DFT results

Crystal & Space group & Theory & Weighted surface energy of the Wulff shape [J m-2] & Wulff area fraction of the main facet family [%] & Flatness of the Wulff construction & Equilibrium crystal shape (ECS) elongation & Wadell sphericity of the Wulff polyhedron & Formation energy E_f of 5 nm NPs [eV atom⁻¹] \\
\hline
hexagonal ZrHf & P6̄m2 & r2SCAN meta-GGA & 1.98 & 29 & 1.068 & 1 & 0.97 & 0.331 \\